C11H15ClN2O3S [P-1] by r2SCAN+rVV10 => 2p orbital population per N atom (occupied states) 4.0, nitrogen 2p band centre (filled states only, valence band top at zero) -5.29 eV, 3p orbital population per S atom (occupied states) 1.6, sulfur 3p band centre (filled states only, valence band top at zero) -7.36 eV, 3p orbital population per Cl atom (occupied states) 5.2, chlorine 3p band centre (filled states only, valence band top at zero) -2.02 eV
Pu2CuSrN4 [No. 63] by DFT-r2SCAN => 3d orbital population per Cu atom (occupied states) 9.4, centre of gravity of the occupied Cu 3d states with respect to the Fermi energy -3.12 eV, 6d orbital population per Pu atom (occupied states) 1.8, centre of gravity of the occupied Pu 6d states with respect to the Fermi energy -3.36 eV, 5f orbital population per Pu atom (occupied states) 4.9, centre of gravity of the occupied Pu 5f states with respect to the Fermi energy -1.51 eV
PuBi2K3Se6 [No. 12] by r2SCAN+rVV10 => magnitude of the Pu spin magnetic moment with spin-orbit coupling 4.66 μ_B, net spin moment with SOC 4.85 μB per formula unit
Al2Ru3La5 [No. 199] by DFT-r2SCAN => 5d-projected local density of states at the Fermi level per eV per lanthanum atom 0.56, 4f-projected local density of states at the Fermi level per eV per lanthanum atom 0.073, 4d-projected local density of states at the Fermi level per eV per ruthenium atom 0.42, 3p-projected local density of states at the Fermi level per eV per aluminum atom 0.57
C6H15Cl3N3Sc [No. 11] by r2SCAN+rVV10 => K_0 10 GPa
C13H11ClO3 [P21] by r2SCAN+rVV10 => average QTAIM atomic volume of C 9.3 Å³, average QTAIM atomic volume of H 6.2 Å³, average QTAIM atomic volume of O 15.1 Å³, average QTAIM atomic volume of Cl 29.6 Å³
Rh3VS4 [P-43m] by DFT-r2SCAN => net magnetization 0.00 μB/atom
InZn2LiS4 [No. 121] by DFT-r2SCAN => EFG tensor eigenvalue V_zz for Li -0.023 ×10²¹ V/m², η of the EFG at Li 0.00, absolute value of the nuclear quadrupole coupling constant of lithium 0.023 MHz, frequency of the uppermost Li NQR line 0.011 MHz, EFG tensor eigenvalue V_zz for Zn 0.80 ×10²¹ V/m², η of the EFG at Zn 0.00
Zn3Sc [No. 194] by DFT-r2SCAN => V/N 16.1 Å^3/atom
CdCa2Sb2 [No. 62], Mössbauer hyperfine parameters of 121Sb by r2SCAN+rVV10 => site-averaged isomer shift δ_IS (rel. to InSb) 1.03 mm/s
BaWO6Se [No. 14] by DFT-r2SCAN => rigidity modulus 29.7 GPa, tensile modulus 76.3 GPa, ν 0.29, theoretical density 6.14 g cm⁻³, bulk modulus 57.8 GPa, Ranganathan–Ostoja-Starzewski anisotropy index 0.47
Rb3MnCr2Cl9 [P-3m1] by r2SCAN+U+rVV10 => saturation magnetization 0.41 T, electron spin polarisation at ε_F 100 %
Os2Pu [No. 194] by DFT-r2SCAN => 6d orbital population per Pu atom (occupied states) 2.6, centre of gravity of the occupied Pu 6d states with respect to the Fermi energy -3.16 eV, 5f orbital population per Pu atom (occupied states) 5.2, centre of gravity of the occupied Pu 5f states with respect to the Fermi energy -1.35 eV, 5d orbital population per Os atom (occupied states) 6.8, centre of gravity of the occupied Os 5d states with respect to the Fermi energy -3.03 eV
FeTm2C4 [No. 72] by DFT-r2SCAN => K_0 163 GPa
YRh [Cmcm] by DFT-r2SCAN => bare plasma frequency ω_pl 2.18 eV, rms Fermi velocity ⟨v_F²⟩^(1/2) 4.69 ×10⁵ m/s, product of electrical resistivity ρ and carrier mean free path λ 52.1 ×10⁻¹⁶ Ω m², lowest plasma frequency ω_p 1.74 eV, largest principal plasma frequency 2.66 eV, product of bulk resistivity and mean free path (ρ_0λ) along the optimal axis 35.4 ×10⁻¹⁶ Ω m²
Ag3ScBa2Sb4 [No. 115] by r2SCAN+rVV10 => density of states at the Fermi level with spin-orbit coupling 0.44 per eV per atom
TiYCsSe4 [No. 11] by DFT-HSE06 => calculated minimum direct energy gap 2.55 eV, calculated energy gap including spin-orbit interaction 2.52 eV
Ta4GeC2P [No. 187] by DFT-r2SCAN => average partial charge on tantalum by Bader partitioning 1.60 e, average partial charge on germanium by Bader partitioning -1.03 e, average partial charge on carbon by Bader partitioning -2.00 e, average partial charge on phosphorus by Bader partitioning -1.38 e
RhHf2Ge2 [No. 127] by DFT-r2SCAN => average QTAIM atomic volume of Hf 14.7 Å³, average QTAIM atomic volume of Rh 20.4 Å³, average QTAIM atomic volume of Ge 17.8 Å³
PdLa6Te5 [No. 12] by r2SCAN+rVV10 => density of states at the Fermi level with spin-orbit coupling 0.51 per eV per atom
YMg7Ni5 [Imm2] by DFT-r2SCAN => 4d-projected local density of states at the Fermi level per eV per yttrium atom 1.00, 3d-projected local density of states at the Fermi level per eV per nickel atom 0.50
InRbO [No. 12] by r2SCAN+rVV10 => m_e* 0.44 m0
SrCa2Au2 [Cmc21] by DFT-r2SCAN => calculated band-gap energy 0.00 eV
Y3La4S8 [No. 12] by r2SCAN+rVV10 => interband contribution to ε_2 at 3 eV 1.2, interband contribution to ε_2 at 5 eV 5.0
PaHTeBr [No. 160] by r2SCAN+rVV10 => V/N 24.9 Å^3/atom
Rh5CoY6 [No. 65] by DFT-r2SCAN => net magnetization 0.05 μB/atom
Ir2YGe2 [No. 139] by DFT-r2SCAN => average partial charge on yttrium by Bader partitioning 1.79 e, average partial charge on iridium by Bader partitioning -0.96 e, average partial charge on germanium by Bader partitioning 0.07 e
NaLiSnAs2 [C2/m] by r2SCAN+rVV10 => formation energy from the elements -0.45 eV atom⁻¹
Bi3YTe6 [No. 11] by DFT-HSE06 => calculated minimum direct energy gap 1.07 eV, calculated energy gap including spin-orbit interaction 0.12 eV, calculated SOC-corrected minimum direct gap 0.35 eV
Sn2PtPdHf2 [No. 6] by DFT-r2SCAN => m_e* 0.69 m0
Sc6CuSe3S2 [No. 12] by DFT-r2SCAN => 3d-projected local density of states at the Fermi level per eV per copper atom 0.082, 3d-projected local density of states at the Fermi level per eV per scandium atom 0.51, 4p-projected local density of states at the Fermi level per eV per selenium atom 0.061, 3p-projected local density of states at the Fermi level per eV per sulfur atom 0.034
Zr10Ge6C [P-31m] by DFT-r2SCAN => EFG tensor eigenvalue V_zz for Ge 8.67 ×10²¹ V/m², η of the EFG at Ge 0.70, absolute value of the nuclear quadrupole coupling constant of germanium 41.1 MHz, frequency of the uppermost Ge NQR line 6.57 MHz, EFG tensor eigenvalue V_zz for C -0.29 ×10²¹ V/m², η of the EFG at C 0.00